Task: estimate the DFT (PBEsol) result for the (0001) facet of AlGaO₃ (space group R-3, no. 148) (film thickness 13.3 Å).
Answer: surface energy 1.1 J/m2

Task: estimate the DFT (PBEsol) result for the (100) facet of ordered InP₀.₅As₀.₅ (space group Pmn2₁, no. 31) (film thickness 8.6 Å) (remark: doubtful: it includes the strain energy of another functional's geometry).
Answer: surface energy 0.6 J/m2